Simulation summary

Crystal & Space group & Case & Method & Remark & Result \\
\hline
Mg6PtGa2 & P31m & Pb substituting for Mg (13-fold site), 1 in 36 & PBEsol & - & density of states within about 0.4 eV of the Fermi level 0.360 states/eV per atom \\
ordered MoS$_{0.5}$Se$_{1.5}$ & Pmm2, no. 25 & - & HSE06 & - & calculated widest gap near the Fermi level 1.236 eV; calculated gap between filled and empty levels 1.236 eV \\
CoCuSn2 & P-6m2 & - & r2SCAN-L & - & density of states within about 0.4 eV of the Fermi level 0.713 states/eV per atom \\
MgZrZn$_{2}$ & - & (110) slab, around 12 angstroms thick, outermost magnesium swapped out for hafnium & LDA & - & work function 3.9 eV \\
Zr4InC2S & P-6m2 & neutral C interstitial, 32-atom cell & r2SCAN+SOC & doubtful: the average over energy may be far from the value at the Fermi level itself, and can even change the other way & density of states within about 0.4 eV of the Fermi level 0.328 states/eV per atom \\
CaPtP & Pmc2$_{1}$, no. 26 & neutral B at an interstitial site, 24-atom supercell & r2SCAN-L & - & calculated gap between filled and empty levels 0.000 eV \\
TiAg$_{2}$Al & - & (110) slab, thickness ≈ 8 Å & HSE06 & - & largest spin moment on one atom 1.564 μB \\
ordered Ca$_{2}$AgIn$_{0.5}$Ga$_{0.5}$(11-20) slab & R-3m, no. 166 & t$_{film}$ = 7.8 Å & r²SCAN & - & mean distance to the nearest neighbour 3.099 Å; distance between the film's outermost nuclei 5.526 Å; shortest distance between two atoms 2.961 Å \\
PdLi$_2$I$_6$ & - & two-dimensional structure & HISS & - & electron affinity 5.3 eV \\
MgY$_{2}$Se$_{3}$ & - & (001) slab, ca. 9 Å thick, in the ordered crystal's own setting, outermost Y sites occupied by Lu & HSE06 & - & density of states within about 0.2 eV of the Fermi level 0.518 states/eV per atom \\
LiHg$_{11}$Se$_{6}$Te$_{6}$ & P1, no. 1 & middle impurity pair & r²SCAN & doubtful: the reference from which the result counts may be unsound & interaction energy of the pair (negative for attraction) 0.321 eV \\
Ir$_{2}$Rh$_{7}$ & P-31m, no. 162 & - & r2SCAN+SOC & - & density of states within about 0.2 eV of the Fermi level 1.150 states/eV per atom \\
Y$_{6}$ZnTe$_{3}$S$_{2}$ & C2/m, no. 12 & Cl substituting for S, 1-in-6 replacement & r²SCAN & - & lattice constant a 7.174 Å; lattice constant b 12.40 Å; lattice constant c 7.414 Å; mean distance from the doped site to its 6 nearest neighbours 2.959 Å; change in volume per atom 0.392 % \\
Sr$_{3}$ZrFe$_{2}$O$_{9}$ & P-3m1, no. 164 & Rh substituting for Fe, 1-in-6 replacement & LDA & - & density of states within about 0.4 eV of the Fermi level 0.259 states/eV per atom; spin polarisation near the Fermi level -15.64 %; net spin moment of the cell 17.69 μB; largest spin moment on one atom 3.094 μB \\
MnFe$_{5}$Ni$_{4}$ & P4/mmm, no. 123 & - & PBEsol+DMFT & - & largest lasting moment of a d shell in the paramagnet 2.161 μB; largest instantaneous moment of a d shell 2.775 μB \\
BaMg$_{2}$S$_{3}$ & Immm, no. 71 & neutral S antisite on the Mg site, 30-atom supercell, referenced to the pure elements & HSE06 & doubtful: it includes the strain energy of another functional's geometry & defect formation energy 4.7 eV \\
Mn2CoSb & F-43m & (110) surface, 8.3 Å film & r²SCAN & - & net moment 2.2 μB per atom \\
NbNi$_{3}$(0001) slab & P6$_{3}$/mmc, no. 194 & t$_{film}$ = 8.5 Å & LDA & doubtful: it includes the strain energy of another functional's geometry & surface energy 2.5 J/m² \\
orthorhombic ZnRh$_2$B & Cmcm, no. 63 & (110) surface plane, 8.4-Å-thick slab & HSE06 & - & work function 4.1 eV \\
La3Ga3Ge & Imm2 & neutral Ga vacancy (next to 2 Ga), 35-atom cell & r²SCAN & - & largest shift of a host atom 0.084 Å \\
LuLaO$_{2}$(11-20) slab & R-3m, no. 166 & t$_{film}$ = 6.7 Å & r2SCAN+D4 & - & density of states within about 0.2 eV of the Fermi level 0.470 states/eV per atom \\
MoNi5 & F-43m & W substituting for Mo, 1 in 4 & OFR2 & - & density of states within about 0.4 eV of the Fermi level 0.963 states/eV per atom \\
Al4GeSiO10 & Amm2 & neutral Al vacancy (site 1 of 2), 48-atom cell, from the pure elements & MACE-MPA-0+D3(BJ) (machine-learned potential) & - & defect formation energy 10.8 eV \\
Ti2Pd5 & C2/c & - & HSE06 & doubtful: it includes the strain energy of another functional's geometry & energy of formation -0.7 eV per atom \\